Compound & Space group & Functional & Resistivity times mean free path along worst axis [×10⁻¹⁶ Ω m²] & Spin polarisation of current [%] \\
\hline
K$_3$NaMg$_2$F$_9$ & P-3m1, no. 164 & DFT (r2SCAN) & 103 & -100 \\